An O atom (bonded to 1 In, 1 Ga and 1 Zn at 1.88 to 2.05 Å) in underdense amorphous InGaZnO4 of density 5.53 g/cm³ (defect-free, melt-quenched sample 7) was studied in HSE06 on r2SCAN geometries (remark: such values missed their lab check; a learned potential made the glass; the sign means little, as η is near 1), where its quadrupole coupling C_Q of ¹⁷O equals -4.91 MHz.